Calculated properties

Crystal  Case  Method  Remark  Infrared intensity per cell for polarization perpendicular to the surface [km/mol]
H/Si(001)-(2×1) (fully covered apart from the reacting sites)  band of the Si-B stretch of BH2 bonded to Ge and Si (mixed with the skeletal bend at Ge bonded to B and two Si; motion of the slab's own bonds; one mode per cell) at the reacting site after the step BH3(g) → BH2* + H* (at the two atoms of one dimer (bare Si and bare Ge)), simulation cell of 2.4 nm²  r²SCAN+rVV10  not checked against measurements; this method's intensities are noisy on Si and Ge, and weak ones by twofold or more; the product may have lower forms  1.0